Within r²SCAN, a (01-12) slab of Nb2V3Cr (space group R-3m, #166) (terminated by a half layer of V, with Nb beneath) is found to have a directionally averaged tensile surface stress of 3.7 N/m.